Calculated properties

An O atom (bonded to 1 In, 1 Ga and 1 Zn; 4.00 Å from the defect) at interstitial H (charge -1; as a hydroxyl; nearest metals Ga at 2.4 Å, Zn at 2.6 Å, In at 2.8 Å, Ga at 3.1 Å and Zn at 3.3 Å) in InGaZnO4 in the amorphous phase was studied in r2SCAN (remark: not checked against measurements; a learned potential made the glass; metals trap two of the electrons, and in HSE06 such forms are almost never as stable as charge +1; includes a lasting rearrangement of the glass; without the cell's charged background, about 0.2 eV higher per unit of positive charge; with the core hole its sign may differ), where its initial-state O 1s core-level binding energy shift relative to the O average in the defect-free film equals -0.70 eV and its initial-state O 1s core-level shift (CLS) from the same atom's binding energy in the pristine structure equals -0.20 eV.